Calculated properties

## VPdNi2Ge2 [P4mm]
HSE06 results
softest optical mode frequency at q = 0 (negative if unstable): 97.28 cm-1

## CsRbInGaO4 [I-4]
r2SCAN results
softest optical mode frequency at q = 0 (negative if unstable): 67.31 cm-1
average high-frequency dielectric constant: 3.314
long-wavelength index of refraction (isotropic average): 1.820
refractive index difference ne − no: -0.030